First-principles data

| Formula | Symmetry | Method | Result |
|---|---|---|---|
| SrLaMg4Pt2 | #38 | r²SCAN | shear modulus 26.5 GPa; Young's modulus 68.3 GPa; Poisson ratio 0.29; density 6.19 g/cm³; hydrostatic bulk modulus 53.3 GPa; universal anisotropy index 0.54 |
| ScZr3Mn8 | #8 | r²SCAN | formation energy -0.1 eV per atom |
| HfTiCu4Al2 | #123 | r²SCAN | states at Fermi level with spin-orbit coupling 0.34 per eV per atom; cohesive energy with spin-orbit coupling 4.52 eV/atom |
| InGa4S7 | #31 | HSE | computed least direct gap 1.33 eV |
| BaRh3Pb6 | #63 | r²SCAN | mean Bader basin volume (Ba) 29.9 Å³; mean Bader basin volume (Rh) 19.3 Å³; mean Bader basin volume (Pb) 28.3 Å³ |
| K2NiF4-type Ca2GeO4 | #139 | r²SCAN | bulk modulus 156 GPa |
| La2Pt4Ge3P | #115 | r²SCAN | resistivity times mean free path along worst axis 29.2 ×10⁻¹⁶ Ω m² |
| BaMgAg4In2 | R-3m | r²SCAN | mean Bader basin volume (Ba) 29.8 Å³; mean Bader basin volume (Mg) 6.2 Å³; mean Bader basin volume (Ag) 25.9 Å³; mean Bader basin volume (In) 25.1 Å³ |